Calculated properties

Al(001)/P4mm-BaTiO3(001)/Al(001) junction in short circuit, 17 cation planes thick, ending in TiO2, fcc Al strained to fit the film, abrupt single-domain model, planes counted from the interface that the polarization points away from by r2SCAN+rVV10 (remark: not checked against measurements) -> average Bader charge of the cations in cation plane 1 2.02 e, average Bader charge of the cations in cation plane 2 1.56 e, average Bader charge of the cations in cation plane 3 2.26 e, average Bader charge of the cations in cation plane 4 1.56 e, average Bader charge of the cations in cation plane 5 2.28 e, average Bader charge of the cations in cation plane 6 1.56 e
gas-phase reaction BMe3(NCMe) → BMe3 + MeCN, NCMe: acetonitrile by ωB97M-V//PBE0-D3(BJ) (remark: this method missed its lab check) -> bond dissociation enthalpy at 298 K 11.1 kJ/mol, Gibbs energy change on reaction at 298 K and 1 bar -39 kJ/mol, Gibbs energy change on reaction at 500 K and 1 bar -73 kJ/mol, Gibbs energy change on reaction at 700 K and 1 bar -106 kJ/mol
pristine RuAl (110) facet, surface Al atom (bonded to 6 Ru and 3 Al, and to C and Mo of the adsorbate; 0.1 Å below the adsorbate-free surface's top heavy atom) beside reacted Mo(CO)6 (split into C5MoO5 (on Al and Ru) and CO (on Al and Ru)), coverage 1.00 × 10¹⁴ cm⁻² by r2SCAN ΔSCF on r2SCAN+rVV10 geometries (remark: its lab check passed, but had no case like this; other products may be lower) -> binding energy offset of the aluminum 2p3/2 photoemission peak from the substrate's own peak 0.71 eV, initial-state contribution to the Al 2p3/2 core-level shift relative to the substrate peak 0.73 eV, Al 2p3/2 core-level shift from the substrate line (final-state part only) -0.02 eV
decomposition of surface-bound OCHCHCO to surface-bound OCCHCO and hydrogen adatom on Co(0001) by harmonic transition-state theory on optB88-vdW//rev-vdW-DF2 (remark: the same calculation in rev-vdW-DF2 missed its lab check on barriers) -> log10 of the forward rate constant in s⁻¹ at 200 °C 10.8, log10 of the forward rate constant in s⁻¹ at 300 °C 11.2, log10 of the forward rate constant in s⁻¹ at 400 °C 11.5, log10 of the reverse reaction rate per site in s⁻¹ at unit coverages and 300 °C 8.4, log10 of the reaction probability per gas-surface collision at 300 °C 0.0
rs-MgO (16-f.u. supercell, 2 Mg replaced with Be), one quasirandom supercell, relaxed to zero stress, Cm, pseudocubic axes chosen so that a ≤ b ≤ c by PBEsol on r2SCAN+rVV10 geometries (remark: not checked against measurements) -> mean Born effective charge Z*aa of Be 1.93 e, average Born effective charge of Be along the b axis 1.93 e, mean Z*cc(Be) 1.98 e, mean Born effective charge Z*aa of Mg 1.97 e, average Born effective charge of Mg along the b axis 1.97 e, mean Z*cc(Mg) 1.96 e
niobium arsenide (I41md), freestanding 0.59 nm thick membrane with (001) surface orientation, made, 4 atomic layers thick, inequivalent surfaces, Nb-terminated top covered by an ordered chlorine overlayer at 8.3 atoms nm⁻² by RPBE on rescaled r2SCAN geometries (remark: this method missed its lab check on elements' work functions) -> (Φ_top + Φ_bottom)/2 5.08 eV
amorphous multicomponent oxide with In, Ga and Zn cations in a mole ratio of 5:1:3, In atom (bonded to 6 O at 2.07 to 2.61 Å), pristine, quenched model 2 by r2SCAN (remark: such values missed their lab check, which had only other elements; a learned potential made the glass) -> quadrupole coupling constant C_Q of ¹¹⁵In -280 MHz, quadrupolar asymmetry parameter ηQ 0.52
cluster of 3 Pt atoms on a single layer of 1T-HfS2, putative global minimum, including any reaction with the surface by rev-vdW-DF2 (remark: the same calculation in r2SCAN+rVV10 missed its lab check; it reacts with the surface, and a lower structure may well be missing) -> energy released per atom when isolated adatoms aggregate into the cluster (positive if exothermic) 0.23 eV, per-atom energy with the bulk metal as zero 1.06 eV